DFT results

crystal; case; functional; remark; result
rutile TiO2 supercell (8 formula units) with 2 Ga and 1 W substituting for Ti atoms; most stable configuration found, cell and ions fully relaxed, C2 symmetry, ideal rutile axes (a ≤ b); PBEsol on r2SCAN+rVV10 geometries; not checked against measurements; "site-averaged aa component of the Ti Born effective charge tensor 5.70 e; average Born dynamical charge of Ti along b 5.70 e; avg. Ti Born effective charge (BEC, cc component) 6.68 e; site-averaged aa component of the W Born effective charge tensor 7.56 e; average Born dynamical charge of W along b 7.56 e; avg. W Born effective charge (BEC, cc component) 9.15 e"
(Al, Sb) co-doped anatase TiO2 (1 Al_Ti + 1 Sb_Ti in 8 f.u.); space group P-42m, lowest-energy configuration sampled, fully relaxed at zero pressure, a ≤ b in the parent anatase frame; PBEsol on r2SCAN+rVV10 geometries; not checked against measurements; "site-averaged aa component of the Ti Born effective charge tensor 6.41 e; average Born dynamical charge of Ti along b 6.41 e; avg. Ti Born effective charge (BEC, cc component) 5.22 e; site-averaged aa component of the Al Born effective charge tensor 3.27 e; average Born dynamical charge of Al along b 3.27 e; avg. Al Born effective charge (BEC, cc component) 3.66 e"
TiO2:Y,Li (rutile, 1 Y_Ti + 1 Li_i in 8 f.u.); most stable configuration found, cell and ions fully relaxed, P1 symmetry, ideal rutile axes (a ≤ b); PBEsol on r2SCAN+rVV10 geometries; not checked against measurements; "site-averaged aa component of the Ti Born effective charge tensor 5.04 e; average Born dynamical charge of Ti along b 5.40 e; avg. Ti Born effective charge (BEC, cc component) 6.69 e; site-averaged aa component of the Y Born effective charge tensor 4.14 e; average Born dynamical charge of Y along b 4.23 e; avg. Y Born effective charge (BEC, cc component) 5.03 e"
rutile-structured TiO2 with 2 lanthanum substituted for titanium and 1 missing oxygen atom per 8 formula units; (001) film, +2% biaxial misfit strain, most stable of the configurations tested, P1 phase, ideal rutile frame with a ≤ b; PBEsol on r2SCAN+rVV10 geometries; "not checked against measurements; the rutile cell is partly reconstructed"; "site-averaged aa component of the Ti Born effective charge tensor 4.71 e; average Born dynamical charge of Ti along b 4.81 e; avg. Ti Born effective charge (BEC, cc component) 5.70 e; site-averaged aa component of the La Born effective charge tensor 4.17 e; average Born dynamical charge of La along b 4.43 e; avg. La Born effective charge (BEC, cc component) 4.55 e"
CaTiO3 perovskite (2 Y_Ti + 1 O vacancy per 8 f.u.); zero-stress geometry in P1, lowest-energy atomic arrangement found, axes chosen so that apc ≤ bpc ≤ cpc; PBEsol on r2SCAN+rVV10 geometries; not checked against measurements; "site-averaged aa component of the Ti Born effective charge tensor 5.62 e; average Born dynamical charge of Ti along b 5.37 e; avg. Ti Born effective charge (BEC, cc component) 4.73 e; site-averaged aa component of the O Born effective charge tensor -2.69 e; average Born dynamical charge of O along b -2.63 e; avg. O Born effective charge (BEC, cc component) -2.51 e"
perovskite SrTiO3 with 1 Zn for Ti and 2 La for Sr in 4 formula units; lowest arrangement found, stress-free, space group P1, pseudocubic axes a ≤ b ≤ c; PBEsol on r2SCAN+rVV10 geometries; not checked against measurements; "site-averaged aa component of the Ti Born effective charge tensor 6.24 e; average Born dynamical charge of Ti along b 6.01 e; avg. Ti Born effective charge (BEC, cc component) 6.02 e; site-averaged aa component of the Zn Born effective charge tensor 2.74 e; average Born dynamical charge of Zn along b 2.78 e; avg. Zn Born effective charge (BEC, cc component) 2.86 e"
8-formula-unit anatase TiO2 supercell with 2 Te substituted for Ti; space group P-1, single quasi-random configuration, relaxed stress-free cell, referred to ideal anatase axes with a ≤ b; PBEsol on r2SCAN+rVV10 geometries; not checked against measurements; "site-averaged aa component of the Ti Born effective charge tensor 5.64 e; average Born dynamical charge of Ti along b 5.93 e; avg. Ti Born effective charge (BEC, cc component) 5.44 e; site-averaged aa component of the Te Born effective charge tensor 4.06 e; average Born dynamical charge of Te along b 5.17 e; avg. Te Born effective charge (BEC, cc component) 6.92 e"
rutile TiO2 with 1 In for Ti and 1 Ta for Ti in 8 formula units; lowest arrangement found, stress-free, space group P1, the ideal rutile cell's axes a ≤ b; PBEsol on r2SCAN+rVV10 geometries; "not checked against measurements; functionals give different space groups"; "site-averaged aa component of the Ti Born effective charge tensor 5.96 e; average Born dynamical charge of Ti along b 5.97 e; avg. Ti Born effective charge (BEC, cc component) 7.08 e; site-averaged aa component of the In Born effective charge tensor 3.75 e; average Born dynamical charge of In along b 3.74 e; avg. In Born effective charge (BEC, cc component) 4.33 e"
zirconium-alloyed rutile TiO2 containing 1 Zr in place of Ti per 8 formula units; (110) film at +2% biaxial strain, space group Cm, the ideal rutile cell's axes a ≤ b; PBEsol on r2SCAN+rVV10 geometries; "not checked against measurements; for one orientation of the dopants; its symmetry isn't settled"; "site-averaged aa component of the Ti Born effective charge tensor 5.68 e; average Born dynamical charge of Ti along b 5.68 e; avg. Ti Born effective charge (BEC, cc component) 7.12 e; site-averaged aa component of the Zr Born effective charge tensor 5.96 e; average Born dynamical charge of Zr along b 5.96 e; avg. Zr Born effective charge (BEC, cc component) 7.17 e"
anatase TiO2 with 1 Ga for Ti and 1 Cl for O in 16 formula units; lowest arrangement found, stress-free, space group P1, the ideal anatase cell's axes a ≤ b; PBEsol on r2SCAN+rVV10 geometries; not checked against measurements; "site-averaged aa component of the Ti Born effective charge tensor 6.39 e; average Born dynamical charge of Ti along b 6.25 e; avg. Ti Born effective charge (BEC, cc component) 5.58 e; site-averaged aa component of the Ga Born effective charge tensor 4.14 e; average Born dynamical charge of Ga along b 3.58 e; avg. Ga Born effective charge (BEC, cc component) 3.24 e"
TiO2 (anatase, 16 f.u.) with 1 of the Ti sites occupied by Sr and 1 of the O sites vacant; minimum-energy configuration among those sampled, fully optimized, Pm symmetry, axes as in undistorted anatase, ordered a ≤ b; PBEsol on r2SCAN+rVV10 geometries; not checked against measurements; "site-averaged aa component of the Ti Born effective charge tensor 6.19 e; average Born dynamical charge of Ti along b 5.94 e; avg. Ti Born effective charge (BEC, cc component) 5.45 e; site-averaged aa component of the Sr Born effective charge tensor 2.86 e; average Born dynamical charge of Sr along b 2.24 e; avg. Sr Born effective charge (BEC, cc component) 2.81 e"
anatase-phase TiO2 with 2 Ba substituted for Ti and 2 O atoms removed in a cell of 8 formula units; space group P-1, lowest-energy configuration sampled, fully relaxed at zero pressure, a ≤ b in the parent anatase frame; PBEsol; "not checked against measurements; the anatase cell is probably only metastable"; "site-averaged aa component of the Ti Born effective charge tensor 4.95 e; average Born dynamical charge of Ti along b 4.38 e; avg. Ti Born effective charge (BEC, cc component) 5.06 e; site-averaged aa component of the Ba Born effective charge tensor 3.16 e; average Born dynamical charge of Ba along b 2.47 e; avg. Ba Born effective charge (BEC, cc component) 3.06 e"